DFT results

[HSE06 hybrid DFT] orthorhombic MgB7 (Imma, no. 74): total magnetic moment per atom = 0.00 μB per atom
[r2SCAN meta-GGA] orthorhombic ThFe3Al2 (Cmmm, no. 65): minimum swap energy ΔE_swap over pairs of unlike atoms = 0.25 eV